Simulation summary

[HSE06+D3] monoclinic H2HgF4 [C2/m], at 6 GPa: lowest optical phonon at the zone centre (negative if imaginary) = 114.1 cm⁻¹
[r2SCAN+D4] Mg2Si2P3Bi [C2]: lowest optical phonon at the zone centre (negative if imaginary) = 84.39 cm⁻¹